Calculated properties

r2SCAN+U (on a learned potential's structures, which DFT didn't relax again where its forces were small, with any size correction from that potential's own relaxations) run on orthorhombic LuFeO3, ion: Cu, by: interstitial, directions: 1 finished: lowest energy barrier for long-range migration of interstitial Cu = 0.63 eV
r2SCAN (on a learned potential's structures, which DFT didn't relax again where its forces were small, with any size correction from that potential's own relaxations) run on CsVTeO6 [Ima2, #46], ion: Cu, by: interstitial, directions: 1 finished: lowest energy barrier for long-range migration of interstitial Cu = 0.22 eV
r2SCAN+U (on a learned potential's structures, which DFT didn't relax again where its forces were small, with any size correction from that potential's own relaxations) run on orthorhombic YFeO3 [Pnma, #62], ion: Cu, by: interstitial, directions: 1 finished: lowest energy barrier for long-range migration of interstitial Cu = 0.67 eV
r2SCAN (on a learned potential's structures, which DFT didn't relax again where its forces were small, with any size correction from that potential's own relaxations) run on olivine-type Ca2GeO4 finished: lowest energy barrier for long-range migration of interstitial Cu = 0.39 eV
r2SCAN (on a learned potential's structures, which DFT didn't relax again where its forces were small, with any size correction from that potential's own relaxations) run on NiSO4 [Cmcm], ion: Cu, by: interstitial, directions: 1 finished: lowest energy barrier for long-range migration of interstitial Cu = 1.45 eV
r2SCAN (on a learned potential's structures, which DFT didn't relax again where its forces were small, with any size correction from that potential's own relaxations) run on andalusite (Al2SiO5), ion: Cu, by: interstitial, directions: 1 finished: lowest energy barrier for long-range migration of interstitial Cu = 3.49 eV
r2SCAN (on a learned potential's structures, which DFT didn't relax again where its forces were small, with any size correction from that potential's own relaxations) run on gadolinium hafnium oxide Gd2Hf2O7 [Fd-3m, #227], ion: Cu, by: interstitial, directions: 1 (remark: here with no correction for the supercell's size) finished: lowest energy barrier for long-range migration of interstitial Cu = 1.40 eV
r2SCAN (on a learned potential's structures, which DFT didn't relax again where its forces were small, with any size correction from that potential's own relaxations) run on CaGeO3 [R-3], ion: Cu, by: interstitial, directions: 1 finished: lowest energy barrier for long-range migration of interstitial Cu = 1.90 eV
r2SCAN (on a learned potential's structures, which DFT didn't relax again where its forces were small, with any size correction from that potential's own relaxations) run on WO3 [R3c], ion: Cu, by: interstitial, directions: 1 finished: lowest energy barrier for long-range migration of interstitial Cu = 0.82 eV
SCAN (on a learned potential's structures, which DFT didn't relax again where its forces were small, with any size correction from that potential's own relaxations) run on Sr2MnAlO5 [Ima2], ion: Cu, by: interstitial, directions: 1 finished: lowest energy barrier for long-range migration of interstitial Cu = 0.5 eV
r2SCAN (on a learned potential's structures, which DFT didn't relax again where its forces were small, with any size correction from that potential's own relaxations) run on Mg2InTaO6 [R3], ion: Cu, by: interstitial, directions: 1 finished: lowest energy barrier for long-range migration of interstitial Cu = 0.96 eV
r2SCAN (on a learned potential's structures, which DFT didn't relax again where its forces were small, with any size correction from that potential's own relaxations) run on neodymium titanium oxide Nd2Ti3O9 [P-3c1, #165], ion: Cu, by: interstitial, directions: 1 finished: lowest energy barrier for long-range migration of interstitial Cu = 4.10 eV
r2SCAN+U (on a learned potential's structures, which DFT didn't relax again where its forces were small, with any size correction from that potential's own relaxations) run on Mg3Ge3V2O12 [R3] finished: lowest energy barrier for long-range migration of interstitial Cu = 0.76 eV
r2SCAN (on a learned potential's structures, which DFT didn't relax again where its forces were small, with any size correction from that potential's own relaxations) run on ThB2O5 [P2_1/c, #14], ion: Cu, by: interstitial, directions: 1 finished: lowest energy barrier for long-range migration of interstitial Cu = 2.96 eV